[transition-state theory on CCSD(T)//PBE0-D3(BJ)] the gas-phase reaction PCl3 + NH3 → PCl2(NH2) + HCl (remark: not checked against measurements; the barrier from the reactants' complex may be much higher): log10 of the pseudo-first-order rate constant in s⁻¹ at 100 Pa of co-reactant and 200 °C = -2.3, log10 of the pseudo-first-order rate constant in s⁻¹ at 100 Pa of co-reactant and 300 °C = -1.4, log10 of the pseudo-first-order rate constant in s⁻¹ at 100 Pa of co-reactant and 400 °C = -0.8
[transition-state theory on PBE0-D3(BJ)//ωB97M-V] the gas-phase reaction Y(MeCp)3 + HF → Y(MeCp)2F + MeCpH (remark: not checked against measurements; the reactants first form a complex; the barrier from the reactants' complex may be much higher): log10 of the pseudo-first-order rate constant in s⁻¹ at 100 Pa of co-reactant and 300 °C = 6.6, log10 of the pseudo-first-order rate constant in s⁻¹ at 100 Pa of co-reactant and 400 °C = 6.1
[transition-state theory on ωB97M(2)//PBE0-D3(BJ)] gas-phase reaction SiMeCl3 + HF → SiFCl3 + CH4 (remark: not checked against measurements; the barrier from the reactants' complex may be much higher): log10 of the pseudo-first-order rate constant in s⁻¹ at 100 Pa of co-reactant and 200 °C = -17.1, log10 of the pseudo-first-order rate constant in s⁻¹ at 100 Pa of co-reactant and 300 °C = -13.7, log10 of the pseudo-first-order rate constant in s⁻¹ at 100 Pa of co-reactant and 400 °C = -11.3
[transition-state theory on ωB97M(2)//ωB97M-V] the gas-phase reaction Al(acac)3 + NH3 → Al(NH2)(acac)2 + Hacac, acac: acetylacetonato (remark: not checked against measurements; the barrier from the reactants' complex may be much higher): log10 of the pseudo-first-order rate constant in s⁻¹ at 100 Pa of co-reactant and 200 °C = -12.5, log10 of the pseudo-first-order rate constant in s⁻¹ at 100 Pa of co-reactant and 300 °C = -9.8, log10 of the pseudo-first-order rate constant in s⁻¹ at 100 Pa of co-reactant and 400 °C = -8.0
[transition-state theory on PBE0-D3(BJ)] gas-phase reaction SiMe3(OEt) + NH3 → SiMe3(NH2) + EtOH (remark: not checked against measurements; the barrier from the reactants' complex may be much higher): log10 of the pseudo-first-order rate constant in s⁻¹ at 100 Pa of co-reactant and 200 °C = -13.0, log10 of the pseudo-first-order rate constant in s⁻¹ at 100 Pa of co-reactant and 300 °C = -10.4, log10 of the pseudo-first-order rate constant in s⁻¹ at 100 Pa of co-reactant and 400 °C = -8.5
[transition-state theory on PBE0-D3(BJ)] the gas-phase reaction Hf(OEt)4 + NH3 → Hf(NH2)(OEt)3 + EtOH (remark: not checked against measurements; the saddle lies below the separated products; the barrier from the reactants' complex may be much higher): log10 of the pseudo-first-order rate constant in s⁻¹ at 100 Pa of co-reactant and 200 °C = -3.4, log10 of the pseudo-first-order rate constant in s⁻¹ at 100 Pa of co-reactant and 300 °C = -2.6, log10 of the pseudo-first-order rate constant in s⁻¹ at 100 Pa of co-reactant and 400 °C = -2.0
[transition-state theory on r2SCAN-D4//PBE0-D3(BJ)] gas-phase reaction W(NtBu)2(NMe2)2 + HF → W(NtBu)2F(NMe2) + HNMe2 (remark: not checked against measurements; the reactants first form a complex; the barrier from the reactants' complex may be much higher): log10 of the pseudo-first-order rate constant in s⁻¹ at 100 Pa of co-reactant and 200 °C = 5.6, log10 of the pseudo-first-order rate constant in s⁻¹ at 100 Pa of co-reactant and 300 °C = 4.9, log10 of the pseudo-first-order rate constant in s⁻¹ at 100 Pa of co-reactant and 400 °C = 4.5
[transition-state theory on PBE0-D3(BJ)] gas-phase reaction Rh(acac)3 + NH3 → Rh(NH2)(acac)2 + Hacac, acac: acetylacetonato (remark: not checked against measurements; the saddle lies below the separated products; a lower saddle may have been missed; the barrier from the reactants' complex may be much higher): log10 of the pseudo-first-order rate constant in s⁻¹ at 100 Pa of co-reactant and 200 °C = -8.7, log10 of the pseudo-first-order rate constant in s⁻¹ at 100 Pa of co-reactant and 300 °C = -6.6, log10 of the pseudo-first-order rate constant in s⁻¹ at 100 Pa of co-reactant and 400 °C = -5.1
[transition-state theory on ωB97M-V//PBE0-D3(BJ)] gas-phase reaction RhF3 + H2 → RhHF2 + HF (remark: not checked against measurements; unsure, as CCSD(T) disagrees; oxidative addition wasn't searched): log10 of the pseudo-first-order rate constant in s⁻¹ at 100 Pa of co-reactant and 200 °C = 0.8, log10 of the pseudo-first-order rate constant in s⁻¹ at 100 Pa of co-reactant and 300 °C = 1.3, log10 of the pseudo-first-order rate constant in s⁻¹ at 100 Pa of co-reactant and 400 °C = 1.7
[transition-state theory on CCSD(T)//PBE0-D3(BJ)] gas-phase reaction MoCl6 + NH3 → MoCl5(NH2) + HCl (remark: not checked against measurements; the barrier from the reactants' complex may be much higher): log10 of the pseudo-first-order rate constant in s⁻¹ at 100 Pa of co-reactant and 200 °C = -2.5, log10 of the pseudo-first-order rate constant in s⁻¹ at 100 Pa of co-reactant and 300 °C = -1.5, log10 of the pseudo-first-order rate constant in s⁻¹ at 100 Pa of co-reactant and 400 °C = -0.7
[transition-state theory on ωB97M(2)//PBE0-D3(BJ)] gas-phase reaction Ti(NMe2)4 + H2O → Ti(NMe2)3(OH) + HNMe2 (remark: not checked against measurements; the barrier from the reactants' complex may be much higher): log10 of the pseudo-first-order rate constant in s⁻¹ at 100 Pa of co-reactant and 200 °C = 1.4, log10 of the pseudo-first-order rate constant in s⁻¹ at 100 Pa of co-reactant and 300 °C = 1.5, log10 of the pseudo-first-order rate constant in s⁻¹ at 100 Pa of co-reactant and 400 °C = 1.6
[transition-state theory on ωB97M-V//PBE0-D3(BJ)] gas-phase reaction SiPh(OMe)3 + H2O → SiPh(OH)(OMe)2 + MeOH (remark: not checked against measurements; the barrier from the reactants' complex may be much higher): log10 of the pseudo-first-order rate constant in s⁻¹ at 100 Pa of co-reactant and 200 °C = -9.3, log10 of the pseudo-first-order rate constant in s⁻¹ at 100 Pa of co-reactant and 300 °C = -7.4, log10 of the pseudo-first-order rate constant in s⁻¹ at 100 Pa of co-reactant and 400 °C = -6.1
[transition-state theory on r2SCAN-D4//PBE0-D3(BJ)] gas-phase reaction Zn(OtBu)2 + H2O → Zn(OH)(OtBu) + tBuOH (remark: not checked against measurements; the saddle lies below the separated products; the reactants first form a complex; the barrier from the reactants' complex may be much higher): log10 of the pseudo-first-order rate constant in s⁻¹ at 100 Pa of co-reactant and 200 °C = 5.0, log10 of the pseudo-first-order rate constant in s⁻¹ at 100 Pa of co-reactant and 300 °C = 4.4, log10 of the pseudo-first-order rate constant in s⁻¹ at 100 Pa of co-reactant and 400 °C = 4.1
[transition-state theory on PBE0-D3(BJ)] gas-phase reaction Te(SiMe3)2 + NH3 → Te(SiMe3)(NH2) + SiHMe3 (remark: not checked against measurements; the barrier from the reactants' complex may be much higher): log10 of the pseudo-first-order rate constant in s⁻¹ at 100 Pa of co-reactant and 200 °C = -29.4, log10 of the pseudo-first-order rate constant in s⁻¹ at 100 Pa of co-reactant and 300 °C = -23.7, log10 of the pseudo-first-order rate constant in s⁻¹ at 100 Pa of co-reactant and 400 °C = -19.7
[transition-state theory on r2SCAN-D4//PBE0-D3(BJ)] gas-phase reaction RuF3 + NH3 → RuF2(NH2) + HF (remark: not checked against measurements; the saddle lies below the separated products; a ground state's spin is unsure; the reactants first form a complex; the products need a change of spin; the barrier from the reactants' complex may be much higher): log10 of the pseudo-first-order rate constant in s⁻¹ at 100 Pa of co-reactant and 300 °C = 6.9, log10 of the pseudo-first-order rate constant in s⁻¹ at 100 Pa of co-reactant and 400 °C = 6.3
[transition-state theory on ωB97M(2)//PBE0-D3(BJ)] gas-phase reaction Rh(Me-amd)(CO)2 + H2 → RhH(CO)2 + HMe-amd, Me-amd: N,N'-dimethylacetamidinato (remark: not checked against measurements; the saddle lies below the separated products; a lower saddle may have been missed; oxidative addition wasn't searched): log10 of the pseudo-first-order rate constant in s⁻¹ at 100 Pa of co-reactant and 200 °C = -5.3, log10 of the pseudo-first-order rate constant in s⁻¹ at 100 Pa of co-reactant and 300 °C = -3.7, log10 of the pseudo-first-order rate constant in s⁻¹ at 100 Pa of co-reactant and 400 °C = -2.6
[transition-state theory on r2SCAN-D4//PBE0-D3(BJ)] the gas-phase reaction LaCp3 + NH3 → LaCp2(NH2) + CpH (remark: not checked against measurements; the saddle lies below the separated products; the barrier from the reactants' complex may be much higher): log10 of the pseudo-first-order rate constant in s⁻¹ at 100 Pa of co-reactant and 200 °C = -4.9, log10 of the pseudo-first-order rate constant in s⁻¹ at 100 Pa of co-reactant and 300 °C = -3.5, log10 of the pseudo-first-order rate constant in s⁻¹ at 100 Pa of co-reactant and 400 °C = -2.5
[transition-state theory on CCSD(T)//PBE0-D3(BJ)] gas-phase reaction Zn(OiPr)2 + NH3 → Zn(NH2)(OiPr) + iPrOH (remark: not checked against measurements; the saddle lies below the separated products; the reactants first form a complex; the barrier from the reactants' complex may be much higher): log10 of the pseudo-first-order rate constant in s⁻¹ at 100 Pa of co-reactant and 200 °C = 2.6, log10 of the pseudo-first-order rate constant in s⁻¹ at 100 Pa of co-reactant and 300 °C = 2.5, log10 of the pseudo-first-order rate constant in s⁻¹ at 100 Pa of co-reactant and 400 °C = 2.5
[transition-state theory on ωB97M-V//PBE0-D3(BJ)] gas-phase reaction NiF2 + H2 → NiHF + HF (remark: not checked against measurements; the saddle lies below the separated products; oxidative addition wasn't searched): log10 of the pseudo-first-order rate constant in s⁻¹ at 100 Pa of co-reactant and 200 °C = -3.2, log10 of the pseudo-first-order rate constant in s⁻¹ at 100 Pa of co-reactant and 300 °C = -1.7, log10 of the pseudo-first-order rate constant in s⁻¹ at 100 Pa of co-reactant and 400 °C = -0.7
[transition-state theory on ωB97M-V//PBE0-D3(BJ)] gas-phase reaction Mo(iPrCp)2H2 + NH3 → Mo(iPrCp)2H(NH2) + H2 (remark: not checked against measurements; the barrier from the reactants' complex may be much higher): log10 of the pseudo-first-order rate constant in s⁻¹ at 100 Pa of co-reactant and 200 °C = -28.1, log10 of the pseudo-first-order rate constant in s⁻¹ at 100 Pa of co-reactant and 300 °C = -22.7, log10 of the pseudo-first-order rate constant in s⁻¹ at 100 Pa of co-reactant and 400 °C = -18.9
[transition-state theory on r2SCAN-D4//PBE0-D3(BJ)] gas-phase reaction Cu(dmap)2 + NH3 → Cu(NH2)(dmap) + Hdmap, dmap: 1-dimethylamino-2-propoxo (remark: not checked against measurements; the saddle lies below the separated products; the barrier from the reactants' complex may be much higher): log10 of the pseudo-first-order rate constant in s⁻¹ at 100 Pa of co-reactant and 200 °C = -2.6, log10 of the pseudo-first-order rate constant in s⁻¹ at 100 Pa of co-reactant and 300 °C = -1.8, log10 of the pseudo-first-order rate constant in s⁻¹ at 100 Pa of co-reactant and 400 °C = -1.2
[transition-state theory on ωB97M(2)//PBE0-D3(BJ)] gas-phase reaction SbBr3 + HF → SbFBr2 + HBr (remark: not checked against measurements; the barrier from the reactants' complex may be much higher): log10 of the pseudo-first-order rate constant in s⁻¹ at 100 Pa of co-reactant and 200 °C = -4.2, log10 of the pseudo-first-order rate constant in s⁻¹ at 100 Pa of co-reactant and 300 °C = -2.9, log10 of the pseudo-first-order rate constant in s⁻¹ at 100 Pa of co-reactant and 400 °C = -2.0
[transition-state theory on r2SCAN-D4//PBE0-D3(BJ)] gas-phase reaction GeEt4 + H2O → GeEt3(OH) + C2H6 (remark: not checked against measurements; the barrier from the reactants' complex may be much higher): log10 of the pseudo-first-order rate constant in s⁻¹ at 100 Pa of co-reactant and 200 °C = -18.4, log10 of the pseudo-first-order rate constant in s⁻¹ at 100 Pa of co-reactant and 300 °C = -14.6, log10 of the pseudo-first-order rate constant in s⁻¹ at 100 Pa of co-reactant and 400 °C = -12.0
[transition-state theory on ωB97M(2)//PBE0-D3(BJ)] gas-phase reaction B(NEtMe)3 + NH3 → B(NH2)(NEtMe)2 + HNEtMe (remark: not checked against measurements; the barrier from the reactants' complex may be much higher): log10 of the pseudo-first-order rate constant in s⁻¹ at 100 Pa of co-reactant and 200 °C = -11.6, log10 of the pseudo-first-order rate constant in s⁻¹ at 100 Pa of co-reactant and 300 °C = -9.1, log10 of the pseudo-first-order rate constant in s⁻¹ at 100 Pa of co-reactant and 400 °C = -7.4
[transition-state theory on ωB97M-V//PBE0-D3(BJ)] gas-phase reaction NbI5 + H2O → NbI4(OH) + HI (remark: not checked against measurements; the barrier from the reactants' complex may be much higher): log10 of the pseudo-first-order rate constant in s⁻¹ at 100 Pa of co-reactant and 200 °C = -0.3, log10 of the pseudo-first-order rate constant in s⁻¹ at 100 Pa of co-reactant and 300 °C = 0.2, log10 of the pseudo-first-order rate constant in s⁻¹ at 100 Pa of co-reactant and 400 °C = 0.6
[transition-state theory on ωB97M(2)//PBE0-D3(BJ)] gas-phase reaction GeH4 + H2S → GeH3(SH) + H2 (remark: not checked against measurements; the barrier from the reactants' complex may be much higher): log10 of the pseudo-first-order rate constant in s⁻¹ at 100 Pa of co-reactant and 200 °C = -22.1, log10 of the pseudo-first-order rate constant in s⁻¹ at 100 Pa of co-reactant and 300 °C = -17.5, log10 of the pseudo-first-order rate constant in s⁻¹ at 100 Pa of co-reactant and 400 °C = -14.2
[transition-state theory on PBE0-D3(BJ)] the gas-phase reaction Nb(OMe)5 + H2O → Nb(OH)(OMe)4 + MeOH (remark: not checked against measurements; the saddle lies below the separated products; the reactants first form a complex; the barrier from the reactants' complex may be much higher): log10 of the pseudo-first-order rate constant in s⁻¹ at 100 Pa of co-reactant and 200 °C = 3.4, log10 of the pseudo-first-order rate constant in s⁻¹ at 100 Pa of co-reactant and 300 °C = 3.1, log10 of the pseudo-first-order rate constant in s⁻¹ at 100 Pa of co-reactant and 400 °C = 2.9
[transition-state theory on ωB97M(2)//PBE0-D3(BJ)] the gas-phase reaction InCp + HF → InF + CpH (remark: not checked against measurements; the barrier from the reactants' complex may be much higher): log10 of the pseudo-first-order rate constant in s⁻¹ at 100 Pa of co-reactant and 200 °C = -0.2, log10 of the pseudo-first-order rate constant in s⁻¹ at 100 Pa of co-reactant and 300 °C = 0.5, log10 of the pseudo-first-order rate constant in s⁻¹ at 100 Pa of co-reactant and 400 °C = 0.9
[transition-state theory on r2SCAN-D4//PBE0-D3(BJ)] gas-phase reaction Zr(NEt2)4 + HF → ZrF(NEt2)3 + HNEt2 (remark: not checked against measurements; the reactants first form a complex; the barrier from the reactants' complex may be much higher): log10 of the pseudo-first-order rate constant in s⁻¹ at 100 Pa of co-reactant and 300 °C = 6.8, log10 of the pseudo-first-order rate constant in s⁻¹ at 100 Pa of co-reactant and 400 °C = 6.0
[transition-state theory on PBE0-D3(BJ)] gas-phase reaction Zn(acac)2 + HF → ZnF(acac) + Hacac, acac: acetylacetonato (remark: not checked against measurements; the saddle lies below the separated products; the barrier from the reactants' complex may be much higher): log10 of the pseudo-first-order rate constant in s⁻¹ at 100 Pa of co-reactant and 200 °C = 2.7, log10 of the pseudo-first-order rate constant in s⁻¹ at 100 Pa of co-reactant and 300 °C = 2.8, log10 of the pseudo-first-order rate constant in s⁻¹ at 100 Pa of co-reactant and 400 °C = 2.8
[transition-state theory on ωB97M-V//PBE0-D3(BJ)] gas-phase reaction MoMe6 + NH3 → MoMe5(NH2) + CH4 (remark: not checked against measurements; the barrier from the reactants' complex may be much higher): log10 of the pseudo-first-order rate constant in s⁻¹ at 100 Pa of co-reactant and 200 °C = -6.8, log10 of the pseudo-first-order rate constant in s⁻¹ at 100 Pa of co-reactant and 300 °C = -5.3, log10 of the pseudo-first-order rate constant in s⁻¹ at 100 Pa of co-reactant and 400 °C = -4.1
[transition-state theory on CCSD(T)//PBE0-D3(BJ)] gas-phase reaction SiMeCl3 + H2O → SiCl3(OH) + CH4 (remark: not checked against measurements; the barrier from the reactants' complex may be much higher): log10 of the pseudo-first-order rate constant in s⁻¹ at 100 Pa of co-reactant and 200 °C = -19.4, log10 of the pseudo-first-order rate constant in s⁻¹ at 100 Pa of co-reactant and 300 °C = -15.6, log10 of the pseudo-first-order rate constant in s⁻¹ at 100 Pa of co-reactant and 400 °C = -12.9